Calculations on an N atom (in NH2; bonded to 2 H, and to 2 Cu of the surface) of the adsorbed product of the step NH3 → NH2* + H* (NH3 dissociates at a bond to H) on bare Cu(111) (coverage 1.14 per nm²) with r2SCAN ΔSCF on r2SCAN+rVV10 geometries (remark: the product may have lower forms) yield a N 1s core-level binding energy (CLBE, Fermi-level reference, aligned to one measured peak) of 397.51 eV.
Calculations on an N atom (in C2H6N; bonded to 2 C, and to 2 Zn of the surface) of the adsorbed product of the step Sn(NMe2)4 → Sn(NMe2)3* + NMe2* on bare wurtzite ZnO(10-10) (coverage 0.75 per nm²) with r2SCAN ΔSCF on r2SCAN+rVV10 geometries (remark: its lab check passed, but had no case like this; the product may have lower forms) yield an EB(N 1s) (adsorbate-free surface E_vac = 0, calibrated to one experimental line) of 403.00 eV.
With PBEsol ΔSCF on r2SCAN+rVV10 geometries, we obtain for an N atom (bonded to 2 C and Zr, and to Ge of the surface; one of 2 alike) of intact adsorbed ZrCp(NMe2)3 on clean (100) surface of germanium with p(2×2) ordering of buckled dimers (θ = 0.78 nm⁻²) (remark: its lab check passed, but had no case like this) an EB(N 1s) (adsorbate-free surface E_vac = 0, calibrated to one experimental line) of 404.18 eV.
With PBEsol ΔSCF on r2SCAN+rVV10 geometries, we obtain for an N atom (in C10H26MoN3O; bonded to H, C and Mo) of the adsorbed product of the step O-Mo(NtBu)2(NMe2)* + H2O → O-Mo(NtBu)(NHtBu)(NMe2)(OH)* (earlier: Mo(NtBu)2(NMe2)2 binds at O-H and loses NMe2 as HNMe2) on SiO2(101) (α-cristobalite, single SiOH: 4.9 nm⁻²) (θ = 0.61 nm⁻²) (remark: its lab check passed, but had no case like this; the product may have lower forms) an EB(N 1s) (adsorbate-free surface E_vac = 0, calibrated to one experimental line) of 403.83 eV.
Calculations on an N atom (in C2H6N; bonded to 2 C, and to Ta of the surface) of reacted Sn(NMe2)4 (split into C6H18N3Sn (on Ta) and C2H6N (on Ta)) on clean, distorted cubic TaN(100) surface (θ = 0.65 nm⁻²) with RPBE ΔSCF on r2SCAN+rVV10 geometries (remark: its lab check passed, but had no case like this; the thin slab distorts; the surface is metastable, as it has a lower form; the slab is probably too thin, so it may be 0.4 eV off; other products may be lower) yield a N 1s core-level binding energy (CLBE, Fermi-level reference, aligned to one measured peak) of 398.25 eV and a nitrogen 1s core-electron binding energy shift (ΔCEBE) from the same level in the substrate of -0.20 eV.
Calculations on a surface N atom (bonded to 2 H and Al, and to Al of the adsorbate; donating 2 H bonds to N; 0.1 Å above the adsorbate-free surface's top heavy atom) beside intact adsorbed AlMe3 on AlN(10-10) with 1 ML of NH2 on Al and 1 ML of H on N (1 ML = one per top-layer atom of that element) (θ = 1.08 nm⁻²) with HSE06 ΔSCF on r2SCAN+rVV10 geometries (remark: its lab check passed, but had no case like this) yield an EB(N 1s) (adsorbate-free surface E_vac = 0, calibrated to one experimental line) of 402.81 eV and a nitrogen 1s core-electron binding energy shift (ΔCEBE) from the same level in the substrate of 1.87 eV.
Calculations on an N atom (in C4H12N2Ti; bonded to 2 C and Ti) of the adsorbed product of the step Ti(NMe2)3* → Ti(NMe2)2* + NMe2* (earlier: Ti(NMe2)4 dissociates at its bond to NMe2) on uncovered (110) face of molybdenum (θ = 0.89 nm⁻²) with PBEsol ΔSCF on r2SCAN+rVV10 geometries (remark: its lab check passed, but had no case like this; the product may have lower forms; the hole is probably overscreened in this small cell) yield a N 1s core-level binding energy (CLBE, Fermi-level reference, aligned to one measured peak) of 398.04 eV.
With r2SCAN ΔSCF on r2SCAN+rVV10 geometries, we obtain for a surface N atom (bonded to H and Si, and to O of the adsorbate; 0.4 Å below the adsorbate-free surface's top heavy atom) beside reacted O3 (split into O (on N) and O2 (on Si)) on amorphous Si3N4 with 4.3 F and 4.3 NH per nm² (coverage 0.86 per nm²) (remark: its lab check passed, but had no case like this; one small patch, and a learned potential made the glass; the surface is metastable, as it has a lower form; other products may be lower) an EB(N 1s) (adsorbate-free surface E_vac = 0, calibrated to one experimental line) of 405.44 eV, a nitrogen 1s core-electron binding energy shift (ΔCEBE) from the same level in the substrate of 2.62 eV, an initial-state component of the N 1s binding energy shift with respect to the substrate line of 2.33 eV and a final-state contribution to the N 1s core-level shift relative to the substrate peak of 0.29 eV.
With PBEsol ΔSCF on r2SCAN+rVV10 geometries, we obtain for an N atom (bonded to N and C, and to 2 Co of the surface) of intact adsorbed benzotriazole on bare Co(0001) (coverage 1.19 per nm²) (remark: its lab check passed, but had no case like this) a N 1s core-level binding energy (CLBE, Fermi-level reference, aligned to one measured peak) of 399.66 eV.
Calculations on an N atom (in C6H19N3OTa; bonded to 2 C and Ta; accepting an H bond from O; one of 2 alike) of the adsorbed product of the step O-Ta(NMe2)4* + H2O → O-Ta(NMe2)3(OH)* + HNMe2 (earlier: Ta(NMe2)5 binds at O-H and loses NMe2 as HNMe2) on hydroxylated monoclinic HfO2(-111) surface (2.3 terminal OH/nm², 2.3 bridging OH/nm²) (θ = 0.76 nm⁻²) with HSE06 ΔSCF on r2SCAN+rVV10 geometries (remark: its lab check passed, but had no case like this; the product may have lower forms) yield an EB(N 1s) (adsorbate-free surface E_vac = 0, calibrated to one experimental line) of 403.16 eV.
Calculations on an N atom (in C2H6N; bonded to 2 C, and to In of the surface) of the adsorbed product of the step SiMe3(NMe2) → SiMe3* + NMe2* on bare (110) face of InAs (θ = 0.64 nm⁻²) with PBEsol ΔSCF on r2SCAN+rVV10 geometries (remark: its lab check passed, but had no case like this; the product may have lower forms) yield an EB(N 1s) (adsorbate-free surface E_vac = 0, calibrated to one experimental line) of 401.76 eV.
With r2SCAN ΔSCF on r2SCAN+rVV10 geometries, we obtain for an N atom (bonded to N and O, and to 2 W of the surface) of intact adsorbed N2O on bare W(110) (coverage 0.88 per nm²) (remark: its lab check passed, but had no case like this; at best metastable, as a reacted form is lower) a N 1s core-level binding energy (CLBE, Fermi-level reference, aligned to one measured peak) of 399.86 eV.